Within r2SCAN+rVV10, Rb2PdI3Br (Amm2) is found to have a net moment of 0.00 μB/atom. TlAgCd2S4 (P-42c) was studied in r2SCAN+rVV10, where its net moment equals 0.00 μB/atom. Within r2SCAN+U, MgFeO2 (I41/a) is found to have a net moment of 1.00 μB/atom. Zr3O4TeS (I4mm) was studied in r2SCAN+rVV10, where its net moment equals 0.00 μB/atom. LuYF6 (P-3) was studied in r2SCAN meta-GGA, where its net moment equals 0.00 μB/atom. Within r2SCAN+rVV10, Cs2Cu2ZrSe4 (C222) is found to have a net moment of 0.00 μB/atom. Within DFT (PBE), ZrIr5Te2 (I4/mmm) is found to have a net moment of 0.00 μB/atom. Within r2SCAN meta-GGA, LuScNi4 (F-43m) is found to have a net moment of 0.00 μB/atom.